| crystal | system | theory | remark | result |
|---|---|---|---|---|
| non-crystalline Ga-Zn oxide of metal composition Ga:Zn = 1:2 | O vacancy (charge +1; the missing O was bonded to 1 Ga and 3 Zn; nearest metals Ga at 1.9 Å, Zn at 2.2 Å, Zn at 2.3 Å, Zn at 2.5 Å and Zn at 3.5 Å) | LAK on r2SCAN geometries | not checked against measurements; a learned potential made the glass; it may ionize in a larger cell; this form is never the stable one in HSE06 | overall ESR hyperfine broadening from In, Ga and H nuclei (standard deviation σ) 104.4 mT; residual In, Ga and H hyperfine-induced ESR width without the dominant nucleus (SD of the full spectrum about its centre) 1.3 mT; fractional spin participation ratio in a supercell of approximately 160 atoms 0.040 |
| amorphous Ga-Zn oxide (Ga:Zn = 2:1) | O vacancy (charge +1; the missing O was bonded to 2 Ga and 2 Zn; nearest metals Ga at 2.2 Å, Ga at 2.3 Å, Zn at 2.4 Å, Zn at 2.6 Å and Ga at 3.5 Å) | r²SCAN | not checked against measurements; a learned potential made the glass; this form is never the stable one in HSE06 | overall ESR hyperfine broadening from In, Ga and H nuclei (standard deviation σ) 86.6 mT; residual In, Ga and H hyperfine-induced ESR width without the dominant nucleus (SD of the full spectrum about its centre) 2.8 mT; fractional spin participation ratio in a supercell of approximately 170 atoms 0.034 |
| amorphous In-Ga-Zn-O (In:Ga:Zn = 1:4:1) | O vacancy (charge +1; the missing O was bonded to 1 In, 2 Ga and 1 Zn; nearest metals Ga at 1.7 Å, Zn at 2.0 Å, Ga at 2.3 Å, In at 2.4 Å and Ga at 3.5 Å) | HSE06 on r2SCAN geometries | not checked against measurements; a learned potential made the glass; this form is never the stable one in HSE06 | overall ESR hyperfine broadening from In, Ga and H nuclei (standard deviation σ) 70.8 mT; residual In, Ga and H hyperfine-induced ESR width without the dominant nucleus (SD of the full spectrum about its centre) 4.5 mT; fractional spin participation ratio in a supercell of approximately 170 atoms 0.034 |
| amorphous In-Ga-Zn-O (In:Ga:Zn = 1:3:2) | O vacancy (charge +1; the missing O was bonded to 1 In and 3 Ga; nearest metals Ga at 1.6 Å, Ga at 1.8 Å, Ga at 2.3 Å, In at 2.4 Å and Ga at 3.2 Å) | r²SCAN | not checked against measurements; a learned potential made the glass; this form is never the stable one in HSE06 | overall ESR hyperfine broadening from In, Ga and H nuclei (standard deviation σ) 37.2 mT; residual In, Ga and H hyperfine-induced ESR width without the dominant nucleus (SD of the full spectrum about its centre) 25.4 mT; fractional spin participation ratio in a supercell of approximately 170 atoms 0.055 |
| non-crystalline In-Zn oxide of metal composition In:Zn = 2:1 | O vacancy (charge +1; the missing O was bonded to 2 In and 1 Zn; nearest metals Zn at 2.0 Å, In at 2.0 Å, In at 2.0 Å, In at 3.6 Å and Zn at 3.6 Å) | HSE06 on r2SCAN geometries | not checked against measurements; a learned potential made the glass; the structure isn't a minimum in HSE06; it may ionize in a larger cell; this form is never the stable one in HSE06 | overall ESR hyperfine broadening from In, Ga and H nuclei (standard deviation σ) 444.9 mT; residual In, Ga and H hyperfine-induced ESR width without the dominant nucleus (SD of the full spectrum about its centre) 23.0 mT; fractional spin participation ratio in a supercell of approximately 170 atoms 0.031 |
| amorphous InGaZnO4 | O vacancy (charge +1; the missing O was bonded to 2 Ga and 1 Zn; nearest metals Ga at 1.1 Å, Zn at 2.1 Å, Ga at 2.8 Å, Ga at 3.0 Å and Ga at 3.2 Å) | r²SCAN | not checked against measurements; a learned potential made the glass; this form is never the stable one in HSE06 | overall ESR hyperfine broadening from In, Ga and H nuclei (standard deviation σ) 178.5 mT; residual In, Ga and H hyperfine-induced ESR width without the dominant nucleus (SD of the full spectrum about its centre) 3.4 mT; fractional spin participation ratio in a supercell of approximately 170 atoms 0.022 |
| amorphous Ga-Zn oxide (Ga:Zn = 1:5) | O vacancy holding two H (charge +1; as two H on metals; the missing O was bonded to 2 Ga and 1 Zn; nearest metals Ga at 1.7 Å, Zn at 1.8 Å, Ga at 2.9 Å, Zn at 3.5 Å and Zn at 3.5 Å) | LAK on r2SCAN geometries | not checked against measurements; a learned potential made the glass; this form is never the stable one in HSE06 | overall ESR hyperfine broadening from In, Ga and H nuclei (standard deviation σ) 14.6 mT; residual In, Ga and H hyperfine-induced ESR width without the dominant nucleus (SD of the full spectrum about its centre) 1.7 mT; fractional spin participation ratio in a supercell of approximately 150 atoms 0.046 |
| amorphous In-Ga-Zn-O (In:Ga:Zn = 3:1:1) | O vacancy holding two H (charge +1; as two H on metals; the missing O was bonded to 1 In and 3 Zn; nearest metals Zn at 2.0 Å, Zn at 2.1 Å, In at 2.2 Å, Zn at 2.8 Å and Zn at 3.3 Å) | HSE06 on r2SCAN geometries | not checked against measurements; a learned potential made the glass; the structure isn't a minimum in HSE06; this form is never the stable one in HSE06 | overall ESR hyperfine broadening from In, Ga and H nuclei (standard deviation σ) 15.3 mT; residual In, Ga and H hyperfine-induced ESR width without the dominant nucleus (SD of the full spectrum about its centre) 6.7 mT; fractional spin participation ratio in a supercell of approximately 170 atoms 0.045 |
| non-crystalline In-Ga oxide of metal composition In:Ga = 1:5 | O vacancy (charge +1; the missing O was bonded to 3 Ga; nearest metals Ga at 1.6 Å, Ga at 1.8 Å, Ga at 2.1 Å, Ga at 3.2 Å and Ga at 3.9 Å) | r²SCAN | not checked against measurements; a learned potential made the glass; this form is never the stable one in HSE06 | overall ESR hyperfine broadening from In, Ga and H nuclei (standard deviation σ) 67.5 mT; residual In, Ga and H hyperfine-induced ESR width without the dominant nucleus (SD of the full spectrum about its centre) 26.1 mT; fractional spin participation ratio in a supercell of approximately 180 atoms 0.041 |
| non-crystalline In-Ga oxide of metal composition In:Ga = 3:1 | O vacancy (charge +1; the missing O was bonded to 2 In and 1 Ga; nearest metals Ga at 1.8 Å, In at 2.1 Å, In at 2.7 Å, In at 2.9 Å and In at 3.7 Å) | HSE06 on r2SCAN geometries | not checked against measurements; a learned potential made the glass; this form is never the stable one in HSE06 | overall ESR hyperfine broadening from In, Ga and H nuclei (standard deviation σ) 81.5 mT; residual In, Ga and H hyperfine-induced ESR width without the dominant nucleus (SD of the full spectrum about its centre) 38.5 mT; fractional spin participation ratio in a supercell of approximately 180 atoms 0.035 |
| amorphous In-Ga-Zn-O (In:Ga:Zn = 5:1:6) | interstitial H (charge 0; as H on metal; nearest metals Zn at 1.8 Å, Zn at 1.9 Å, In at 2.1 Å, Zn at 2.1 Å and In at 3.2 Å) | HSE06 on r2SCAN geometries | not checked against measurements; a learned potential made the glass; the structure isn't a minimum in HSE06; this form is never the stable one in HSE06 | overall ESR hyperfine broadening from In, Ga and H nuclei (standard deviation σ) 20.8 mT; residual In, Ga and H hyperfine-induced ESR width without the dominant nucleus (SD of the full spectrum about its centre) 15.4 mT; fractional spin participation ratio in a supercell of approximately 160 atoms 0.042 |
| non-crystalline In-Ga oxide of metal composition In:Ga = 1:2 | O vacancy (charge +1; the missing O was bonded to 1 In and 2 Ga; nearest metals In at 2.1 Å, Ga at 2.3 Å, Ga at 2.4 Å, In at 3.1 Å and Ga at 3.5 Å) | HSE06 on r2SCAN geometries | not checked against measurements; a learned potential made the glass; this form is never the stable one in HSE06 | overall ESR hyperfine broadening from In, Ga and H nuclei (standard deviation σ) 670.2 mT; residual In, Ga and H hyperfine-induced ESR width without the dominant nucleus (SD of the full spectrum about its centre) 19.6 mT; fractional spin participation ratio in a supercell of approximately 180 atoms 0.020 |
| amorphous In-Ga-Zn oxide (In:Ga:Zn = 2:1:1) | O vacancy (charge +1; the missing O was bonded to 3 In and 1 Zn; nearest metals In at 2.1 Å, Zn at 2.2 Å, In at 2.3 Å, In at 2.5 Å and Ga at 3.3 Å) | LAK on r2SCAN geometries | not checked against measurements; a learned potential made the glass; it may ionize in a larger cell; this form is never the stable one in HSE06 | overall ESR hyperfine broadening from In, Ga and H nuclei (standard deviation σ) 202.8 mT; residual In, Ga and H hyperfine-induced ESR width without the dominant nucleus (SD of the full spectrum about its centre) 127.1 mT; fractional spin participation ratio in a supercell of approximately 170 atoms 0.109 |
| amorphous In-Ga-Zn-O (In:Ga:Zn = 1:3:6) | O vacancy holding one H (charge 0; as H on metal; the missing O was bonded to 1 Ga and 3 Zn; nearest metals Ga at 1.8 Å, Zn at 2.0 Å, Zn at 2.0 Å, Zn at 2.6 Å and In at 3.3 Å) | HSE06 on r2SCAN geometries | not checked against measurements; a learned potential made the glass; this form is never the stable one in HSE06 | overall ESR hyperfine broadening from In, Ga and H nuclei (standard deviation σ) 89.9 mT; residual In, Ga and H hyperfine-induced ESR width without the dominant nucleus (SD of the full spectrum about its centre) 5.2 mT; fractional spin participation ratio in a supercell of approximately 150 atoms 0.038 |
| amorphous In-Ga-Zn-O (In:Ga:Zn = 2:1:3) | O vacancy (charge +1; the missing O was bonded to 1 In and 2 Zn; nearest metals Zn at 1.5 Å, In at 2.0 Å, Zn at 2.6 Å, Zn at 3.3 Å and Zn at 3.4 Å) | LAK on r2SCAN geometries | not checked against measurements; a learned potential made the glass; it may ionize in a larger cell; this form is never the stable one in HSE06 | overall ESR hyperfine broadening from In, Ga and H nuclei (standard deviation σ) 211.9 mT; residual In, Ga and H hyperfine-induced ESR width without the dominant nucleus (SD of the full spectrum about its centre) 15.0 mT; fractional spin participation ratio in a supercell of approximately 160 atoms 0.054 |
| amorphous In-Ga-Zn-O (In:Ga:Zn = 4:2:3) | O vacancy holding one H (charge 0; as H on metal; the missing O was bonded to 1 In, 1 Ga and 2 Zn; nearest metals In at 1.7 Å, In at 2.2 Å, In at 2.3 Å, Zn at 2.9 Å and Ga at 3.4 Å) | LAK on r2SCAN geometries | not checked against measurements; a learned potential made the glass; this form is never the stable one in HSE06 | overall ESR hyperfine broadening from In, Ga and H nuclei (standard deviation σ) 236.4 mT; residual In, Ga and H hyperfine-induced ESR width without the dominant nucleus (SD of the full spectrum about its centre) 49.8 mT; fractional spin participation ratio in a supercell of approximately 170 atoms 0.059 |
| amorphous In-Ga-Zn oxide (In:Ga:Zn = 1:2:1) | interstitial H (charge 0; as H on metal; nearest metals Zn at 1.8 Å, Ga at 2.2 Å, In at 3.2 Å, In at 3.3 Å and Ga at 3.3 Å) | LAK on r2SCAN geometries | not checked against measurements; a learned potential made the glass; the structure isn't a minimum in HSE06; this form is never the stable one in HSE06 | overall ESR hyperfine broadening from In, Ga and H nuclei (standard deviation σ) 18.7 mT; residual In, Ga and H hyperfine-induced ESR width without the dominant nucleus (SD of the full spectrum about its centre) 6.9 mT; fractional spin participation ratio in a supercell of approximately 170 atoms 0.026 |
| non-crystalline In-Zn oxide of metal composition In:Zn = 1:2 | O vacancy holding two H (charge +1; as two H on metals; the missing O was bonded to 1 In and 3 Zn; nearest metals Zn at 1.7 Å, In at 1.9 Å, Zn at 2.2 Å, Zn at 2.7 Å and In at 3.2 Å) | LAK on r2SCAN geometries | not checked against measurements; a learned potential made the glass; this form is never the stable one in HSE06 | overall ESR hyperfine broadening from In, Ga and H nuclei (standard deviation σ) 21.7 mT; residual In, Ga and H hyperfine-induced ESR width without the dominant nucleus (SD of the full spectrum about its centre) 12.1 mT; fractional spin participation ratio in a supercell of approximately 160 atoms 0.079 |
| amorphous In-Ga oxide (In:Ga = 2:1) | O vacancy holding one H (charge 0; as H on metal; the missing O was bonded to 2 In and 2 Ga; nearest metals Ga at 1.9 Å, Ga at 2.1 Å, In at 2.2 Å, In at 2.6 Å and Ga at 3.4 Å) | HSE06 on r2SCAN geometries | not checked against measurements; a learned potential made the glass; it may ionize in a larger cell; this form is never the stable one in HSE06 | overall ESR hyperfine broadening from In, Ga and H nuclei (standard deviation σ) 492.6 mT; residual In, Ga and H hyperfine-induced ESR width without the dominant nucleus (SD of the full spectrum about its centre) 31.3 mT; fractional spin participation ratio in a supercell of approximately 180 atoms 0.034 |
| non-crystalline In-Zn oxide of metal composition In:Zn = 1:3 | interstitial H (charge 0; as H on metal; nearest metals Zn at 1.7 Å, Zn at 2.0 Å, Zn at 2.2 Å, Zn at 2.7 Å and Zn at 2.8 Å) | r²SCAN | not checked against measurements; a learned potential made the glass; the structure isn't a minimum in HSE06; this form is never the stable one in HSE06 | overall ESR hyperfine broadening from In, Ga and H nuclei (standard deviation σ) 15.1 mT; residual In, Ga and H hyperfine-induced ESR width without the dominant nucleus (SD of the full spectrum about its centre) 4.5 mT; fractional spin participation ratio in a supercell of approximately 150 atoms 0.048 |
| amorphous In-Ga-Zn-O (In:Ga:Zn = 1:1:4) | O vacancy (charge +1; the missing O was bonded to 4 Zn; nearest metals Zn at 1.8 Å, Zn at 1.9 Å, Zn at 2.0 Å, Zn at 3.0 Å and Zn at 3.3 Å) | r²SCAN | not checked against measurements; a learned potential made the glass; it may ionize in a larger cell; this form is never the stable one in HSE06 | overall ESR hyperfine broadening from In, Ga and H nuclei (standard deviation σ) 32.9 mT; residual In, Ga and H hyperfine-induced ESR width without the dominant nucleus (SD of the full spectrum about its centre) 27.7 mT; fractional spin participation ratio in a supercell of approximately 160 atoms 0.095 |
| Ga$_2$O$_3$ in the amorphous phase | O vacancy holding one H (charge 0; as H on metal; the missing O was bonded to 3 Ga; nearest metals Ga at 1.8 Å, Ga at 2.2 Å, Ga at 2.2 Å, Ga at 3.0 Å and Ga at 3.2 Å) | r²SCAN | not checked against measurements; a learned potential made the glass; this form is never the stable one in HSE06 | overall ESR hyperfine broadening from In, Ga and H nuclei (standard deviation σ) 168.3 mT; residual In, Ga and H hyperfine-induced ESR width without the dominant nucleus (SD of the full spectrum about its centre) 51.4 mT; fractional spin participation ratio in a supercell of approximately 180 atoms 0.023 |
| non-crystalline Ga-Zn oxide of metal composition Ga:Zn = 1:1 | O vacancy (charge +1; the missing O was bonded to 2 Ga and 1 Zn; nearest metals Ga at 1.8 Å, Zn at 2.0 Å, Ga at 2.7 Å, Ga at 3.5 Å and Ga at 3.6 Å) | r²SCAN | not checked against measurements; a learned potential made the glass; this form is never the stable one in HSE06 | overall ESR hyperfine broadening from In, Ga and H nuclei (standard deviation σ) 106.8 mT; residual In, Ga and H hyperfine-induced ESR width without the dominant nucleus (SD of the full spectrum about its centre) 1.4 mT; fractional spin participation ratio in a supercell of approximately 160 atoms 0.027 |